Tl3GaF6 [Fm-3m]
functional: HSE
computed bandgap energy: 4.2 eV

Cl6Cs2KY [Fm-3m]
functional: HSE
computed bandgap energy: 6.6 eV